At the r2SCAN level, Sn3BiSbSe6 (space group P312) (remark: doubtful: the cell and its end members may not have kept one structure) shows an energy of mixing from Sn3Sb2Se6 and Sn3Bi2Se6 in the P-31m structure of 0.915 meV/atom.